Task: estimate the DFT (PBEsol) result for diamond cubic Si (Fd-3m).
Answer: ρ 2.329 g/cm^3, average distance from each atom to its closest neighbor 2.352 Å, unit cell dimension a 5.431 Å and avg. NN distance at the Si site (4 neighbors) 2.352 Å
In the lab, it shows a density of 2.33 g/cm³ (cubic, 298 K) and a = 5.42 Å (298 K).